Simulation summary

MgGeN<sub>2</sub> in P3m1, trigonal by PBEsol => isotropic shear modulus μ (Hill approximation) 71.61 GPa, Young's modulus (Voigt–Reuss–Hill average) 183.3 GPa, single-crystal elastic constant C11 251.2 GPa, single-crystal elastic constant C12 98.22 GPa, single-crystal elastic constant C13 67.99 GPa
4H-SiC by PBEsol => lattice parameter a 3.083 Å, length of lattice vector c 10.09 Å, density 3.204 g/cc, mean distance to the closest neighbouring atom 1.888 Å, shortest C nearest-neighbour distance 1.887 Å, maximum distance from C to its first-shell neighbors 1.898 Å [observed: a = 3.08 Å (4H, may contain about 1 at% Al, X-ray diffraction), density = 3.2 g/cm³ (4H)]
InS in P-6m2, hexagonal, on the lattice of InSe by CHGNet 0.3.0+D3(BJ) (machine-learned potential) => lowest zone-center optical phonon frequency (negative if imaginary) 13.32 1/cm
alpha-Li<sub>3</sub>N, +1% biaxial strain in the (0001) plane, other dimensions held by revPBE => computed minimum vertical band gap 1.291 eV
ScB3P4 in Imm2, at 3 GPa by rVV10 => volume 15.3 Å³/atom
Sc2Se2Te, sheet, -1.5% biaxial strain in its plane by GLLB-SC => hole effective mass (harmonic mean over directions) 0.341 mₑ
Ba<sub>2</sub>Bi<sub>2</sub>Te<sub>5</sub> in P-3m1, trigonal by rVV10 => lowest zone-center optical phonon frequency (negative if imaginary) -41.72 1/cm
ZrWTi<sub>2</sub>Si<sub>4</sub> in Pmm2, orthorhombic by PBE => computed VBM–CBM gap 0.00 eV
Zn<sub>2</sub>NI in P3m1, trigonal by vdW-DF-cx (remark: doubtful: the gap is so narrow that the bands may be inverted) => hole effective mass (harmonic mean over directions) 0.129 mₑ
fcc Fe by PBE (remark: not the ground state; doubtful) => bulk modulus B<sub>0</sub> 216 GPa [observed: bulk modulus = 127 GPa (fcc, zero-pressure term of linear pressure fit, synchrotron X-ray diffraction)]
Ga2AlSbAs2 in P3m1 by PET-OMAD-S (machine-learned potential) => single-crystal elastic constant C44 29.07 GPa
WCrO6 in Cmm2 by PET-OMAD-S (machine-learned potential) => volume 13.0 Å³/atom